Calculated properties

Sc at the Σ11 (113) symmetric tilt boundary about [1-10] in fcc Cu, 1.18 at/nm² of solute; RPBE (remark: the same calculation in r2SCAN missed its lab check); segregation energy from its most stable site in bulk Cu (negative if bound) (most stable site) -0.30 eV